Computed values

With HSEsol, we obtain for a Ru_Si (q = 0) center in Ru5Si3 (space group P63/mcm, #193) (calculated in a cell of 32 atoms) a N(E) within ~0.4 eV of EF of 0.476 states/eV per atom.